Computed values

* Zn2Ga2N2SO (Pm): vdW-DF-cx energy of mixing from ZnGaNO and ZnGaNS in the Pmc21 structure 71.46 meV/atom